Computed values

[GGA-PBEsol] GaAl2BN4 [P3m1]: mean electron mass = 0.32 m_e
[r²SCAN] KC2S2 [I4/mmm]: mean electron mass = 1.58 m_e
[r²SCAN] Mg2NaKAs2 [P4mm]: mean electron mass = 0.17 m_e
[r²SCAN] K3Y2LuTe6 [C2/m] (remark: doubtful): mean electron mass = 0.50 m_e
[optPBE-vdW] Bi3SbSe3Te3 [R3m]: mean electron mass = 0.14 m_e
[LDA (VWN)] PoSe2 [C2/m] (remark: doubtful): mean electron mass = 0.17 m_e
[GGA-PBEsol] MgCdZn4Se6 [Pmm2]: mean electron mass = 0.10 m_e
[r²SCAN] Cu3Li2KP2 [R-3m]: mean electron mass = 0.11 m_e
[LDA] Cd4S2SeTe [I-4]: mean electron mass = 0.06 m_e
[r2SCAN+D3(BJ)] CdZnN4F4 [C2/m]: mean electron mass = 0.81 m_e
[r²SCAN] AlScY2N4 [Pmmm] (remark: doubtful): mean electron mass = 0.28 m_e
[r²SCAN] HgPb2MgTe4 [Pm]: mean electron mass = 0.19 m_e
[r2SCAN+D3(BJ)] ZrHfGe2O8 [I-4m2]: mean electron mass = 0.54 m_e
[r²SCAN] Au2RbCsCl2F4 [Cm] (remark: doubtful): mean electron mass = 5.70 m_e
[r2SCAN+rVV10] Sn3ZnO4 [Pmm2]: mean electron mass = 0.46 m_e
[GGA-PBEsol] Mg2K2PSb [P4mm]: mean electron mass = 0.20 m_e